Calculated properties

formula; space group; method; absorptive part ε2 of the interband dielectric function averaged from 800 to 2500 nm
TaGe2; I4/mmm; r2SCAN; 21
Hf2AgGa3; Cm; r2SCAN; 35
AuSnSe; Pnma; r2SCAN+rVV10; 23
Ag8AuIn2; C2/m; r2SCAN; 35
LaNb2Ir2; I4/mmm; r2SCAN; 22
Ba2PdCuP2; P-6m2; r2SCAN; 8.3
Hf2Ru5B4; Pbam; r2SCAN; 19
Sc6InBi; P4/mmm; r2SCAN; 29
La4MgIn3; I4/mmm; r2SCAN; 35
Y2ZrNiCu2Al3; Amm2; r2SCAN; 30
Mg2AuZn; P4/mmm; r2SCAN; 54
Nb4Ru5Ir4; I4/m; r2SCAN; 69
Ti2VAg; P4/mmm; r2SCAN; 37
Ni4IrPd; P4/mmm; r2SCAN; 58
Sc2Mo2Ge2C; C2/m; r2SCAN; 28
TaW2; C2/m; r2SCAN; 36